When rhodium(111) surface (space group Fm-3m, cubic) (11.1 Å slab) is calculated with r²SCAN, the D(E) averaged from about 0.2 eV below to about 0.2 eV above EF is 1.561 states/eV per atom.

When the (11-20) surface of InAlN2 (space group P3m1) (6.6 Å film) is calculated with HSE06@PBE, the ionization potential is 6.2 eV.

We ran PBEsol on a two-dimensional structure of P1 Te2 Ti2 and found that its D(E) averaged from about 0.4 eV below to about 0.4 eV above EF is 0.472 states/eV per atom.

When cesium hafnium chloride(111) surface (space group Fm-3m, cubic) (17.9 Å slab) is calculated with optB88-vdW, the ionization potential is 7.0 eV.